DFT-r2SCAN run on CsRbTiO3 in C2/c finished: hole mass (at 13° from [10−1]) = 0.88 m_e, hole mass (at 4° from [101]) = 3.7 m_e
r2SCAN+rVV10 run on C5H4Br2CuN in P2_1/c, No. 14 finished: hole mass (along b) = 2.0 m_e, hole mass (at 18° from [10−1]) = 25 m_e, hole mass (at 28° from [101]) = 41 m_e
r2SCAN+rVV10 run on LaHBrCl in R3m, No. 160 finished: hole mass (in the ab plane) = 2.1 m_e, hole mass (along c) = 5.0 m_e
r2SCAN+rVV10 run on C9H10O3 in P21 finished: hole mass (along b) = 3.1 m_e, hole mass (along [101]) = 5.9 m_e, hole mass (at 8° from [10−1]) = 12 m_e
DFT-r2SCAN run on La5B4N9 in Pbcm finished: hole mass (along c) = 1.8 m_e, hole mass (along a) = 3.6 m_e, hole mass (along b) = 3.8 m_e
r2SCAN+U+rVV10 run on KCdVCl6 in Cc, No. 9 finished: hole mass (along b) = 8.4 m_e, hole mass (at 2° from the normal to the bc plane) = 24 m_e
DFT-r2SCAN run on Ba2CrNbS6 in C2/m finished: hole mass (along b) = 0.74 m_e, hole mass (at 5° from [10−1]) = 1.5 m_e, hole mass (at 2° from [101]) = 4.5 m_e
r2SCAN+U run on Ag2CrF7 in C2/c finished: hole mass (at 12° from a) = 1.7 m_e, hole mass (along b) = 5.5 m_e, hole mass (at 12° from the normal to the ab plane) = 7.0 m_e
DFT-r2SCAN run on K3Hg(NO2)4(NO3) in Pnma, No. 62 finished: hole mass (along a) = 5.9 m_e, hole mass (along b) = 21 m_e, hole mass (along c) = 32 m_e
r2SCAN+U run on NaMgVCl6 in P-31c, No. 163 finished: hole mass (in the ab plane) = 4.2 m_e, hole mass (along c) = 38 m_e
r2SCAN+rVV10 run on KGa2UCl8 in P2/m finished: hole mass (along a) = 2.9 m_e, hole mass (along b) = 3.3 m_e
r2SCAN+rVV10 run on Rb2LiRuCl6 in P-3m1, No. 164 finished: hole mass (in the ab plane) = 6.7 m_e, hole mass (along c) = 5.4 m_e
r2SCAN+rVV10 run on BaLaBi2S6 in P21/c finished: hole mass (at 28° from [10−1]) = 0.51 m_e, hole mass (at 33° from [101]) = 1.9 m_e, hole mass (along b) = 17 m_e
r2SCAN+rVV10 run on 3R-NbS2 finished: hole mass (in the ab plane) = 2.8 m_e, hole mass (along c) = 9.1 m_e
DFT-r2SCAN run on KNaNb2O6 in Pm, No. 6 finished: hole mass (along c) = 1.2 m_e, hole mass (along b) = 1.2 m_e, hole mass (along a) = 32 m_e
DFT-r2SCAN run on CsLiPdF6 in P312 finished: hole mass (in the ab plane) = 13 m_e, hole mass (along c) = 17 m_e
r2SCAN+rVV10 run on C6H4ClIO in P2_1/c, No. 14 finished: hole mass (along b) = 2.0 m_e, hole mass (along c) = 2.0 m_e, hole mass (normal to the bc plane) = 20 m_e
r2SCAN+rVV10 run on Na3AcNp2Te6 in C2/m, No. 12 finished: hole mass (at 20° from a) = 0.45 m_e, hole mass (at 20° from the normal to the ab plane) = 1.3 m_e, hole mass (along b) = 1.6 m_e
DFT-r2SCAN run on Ag2SeO3 in P2_1/c, No. 14 finished: hole mass (at 3° from a) = 2.2 m_e, hole mass (along b) = 5.0 m_e, hole mass (at 3° from the normal to the ab plane) = 8.7 m_e
r2SCAN+rVV10 run on Zn(NH3)2Se4 in P2_1, No. 4 finished: hole mass (at 4° from [101]) = 0.90 m_e, hole mass (along b) = 2.7 m_e, hole mass (at 10° from [10−1]) = 3.0 m_e
r2SCAN+rVV10 run on C8H10N2O2 in P2_1, No. 4 finished: hole mass (along b) = 3.4 m_e, hole mass (along a) = 5.2 m_e
DFT-r2SCAN run on glauberite (Na2Ca(SO4)2) finished: hole mass (at 6° from c) = 3.2 m_e, hole mass (at 6° from the normal to the bc plane) = 10 m_e
r2SCAN+U run on PbCo3(P2O7)2 in P2_1/c, No. 14 finished: hole mass (along b) = 8.7 m_e, hole mass (at 4° from c) = 36 m_e
r2SCAN+rVV10 run on NbSe2ICl in P-1, No. 2 finished: hole mass (at 17° from [1−11]) = 2.2 m_e, hole mass (at 5° from [1−1−1]) = 2.6 m_e, hole mass (at 4° from [11−1]) = 6.2 m_e